Computed values

[r2SCAN shifted to the HSE06 gap + spin-orbit coupling] Pb2IBrF2 (P4mm): long-wavelength index of refraction = 2.36, high-frequency dielectric constant ε∞ = 5.58, optical constant n at 589 nm = 2.52, long-wavelength birefringence = 0.233, optical anisotropy Δn (589 nm) = 0.296, absorption threshold for vertical transitions at α = 1 μm⁻¹ = 3.10 eV